DFT results

1. wurtzite-type AlN doped with beryllium on 4.17% of the cation sites and oxygen on 4.17% of the anion sites, stress-free, one quasi-random Al46Be2N46O2 cell: r2SCAN+rVV10 mean Bader net atomic charge on aluminum 2.50 e, mean Bader net atomic charge on beryllium 1.73 e, mean Bader net atomic charge on nitrogen -2.50 e, mean Bader net atomic charge on oxygen -1.77 e
2. gaseous MnH(CO)2, name: dicarbonylhydridomanganese: binary-encounter-Bethe (BEB) theory on Hartree-Fock orbitals with an ωB97M-V threshold (remark: not checked against measurements; Hartree-Fock's electronic state may differ from DFT's; a ground state's spin is unsure) total electron impact ionisation cross-section at 8 eV 0.0993 Å², total electron impact ionisation cross-section at 10 eV 0.362 Å², total electron impact ionisation cross-section at 12 eV 0.831 Å², total electron impact ionisation cross-section at 15 eV 1.55 Å², total electron impact ionisation cross-section at 20 eV 2.85 Å², total electron impact ionisation cross-section at 30 eV 5.43 Å²
3. methylated a-SiO2 representing SiOCH, with surface densities of 2.8 nm⁻² for Si-CH3 and 1.4 nm⁻² for OH, reaction O-H* + Ru(dmpd)2 → O-Ru(dmpd)* + Hdmpd (Ru(dmpd)2 = bis(2,4-dimethylpentadienyl)ruthenium) at a full inhibitor layer of (dimethylamino)trimethylsilane (bound by SiMe3(NMe2) + H* → SiC3H9* + C2H7N; 0.7 per nm²), 1.45 nm² cell: rev-vdW-DF2//r2SCAN+rVV10 (remark: not checked against measurements; one patch of a glass that a learned potential made; the slab may have a lower form) saddle-point energy relative to the isolated reactants 1.07 eV, transition-state energy relative to the adsorbed state 1.68 eV, shift of the transition-state energy by the inhibitor, inhibited less uninhibited surface, each at its best site 0.57 eV, reaction energy before product desorption, relative to the separated reactants 0.41 eV, ΔE_r for non-interacting reactants going to non-interacting products 1.39 eV
4. O vacancy near the Al2O3/Ga-terminated GaAs(001) interface, 0.1 Å into the amorphous Al2O3 from interface 1, the upper cation-terminated (001) face of GaAs against Al2O3, total charge +1, reaction: H in the O vacancy → the vacancy + H on a nearby anion: HISS + transition-state theory with a kT/h prefactor (remark: one path at one site in one model; the products have a lower arrangement; not checked against measurements) log10 k_−1 (k_−1 in s⁻¹, reverse step, ZPE-corrected) at 125 °C 7.9, log10 k_−1 (k_−1 in s⁻¹, reverse step, ZPE-corrected) at 400 °C 10.2
5. amorphous 1:1:4 indium-gallium-zinc oxide, Zn atom (neighbours O at 1.89, 1.90 and 1.90 Å; nearest metal Zn at 3.01 Å; 2.31 Å from the defect) at an O vacancy (charge +2; the missing O was bonded to 1 In and 3 Zn; nearest metals Zn at 2.0 Å, Zn at 2.3 Å, In at 2.4 Å, Zn at 2.6 Å and Zn at 3.3 Å): LAK ΔSCF on r2SCAN geometries (remark: not checked against measurements; a learned potential made the glass; without the cell's charged background, about 0.2 eV higher per unit of positive charge) E_B(Zn 2p) − ⟨E_B(Zn 2p, defect-free film)⟩ 0.88 eV
6. Al in Fm-3m, interstitial-interstitial N–O complex, 108-site supercell, 3.24 Å apart, sharing no host neighbours, N beside 4 Al, O beside 4 Al: PBEsol on rescaled r2SCAN geometries (remark: not checked against measurements; takes r2SCAN's k-mesh correction, which is too large for this functional; the interaction reaches far, so further shells and periodic images may matter) binding energy of the complex (positive if association is favoured) 0.095 eV
7. bare Ru(0001), reaction Ru(EtCp)(dmpd) → C14H19Ru* + H* (by C-H scission; Ru(EtCp)(dmpd) = (2,4-dimethylpentadienyl)(ethylcyclopentadienyl)ruthenium) at a full inhibitor layer of acetic acid (bound by AcOH → C2H3O2* + ½ H2; 7.6 per nm²), less one molecule per cell,, 1.57 nm² cell: r2SCAN+rVV10 atoms-in-molecules (AIM) charge of the reacting Ru atom at the transition state 0.09 e, atoms-in-molecules (AIM) charge of the reacting C atom at the transition state -0.07 e, atoms-in-molecules (AIM) charge of the reacting H atom at the transition state -0.18 e
8. gas-phase DEA reaction CrO2F2 + e⁻ → CrO2F⁻ + F: B2GP-PLYP-D3(BJ)//ωB97X-D3(BJ) (remark: not checked against measurements; the double hybrid and the other functionals disagree) thermodynamic threshold energy at 0 K 2.70 eV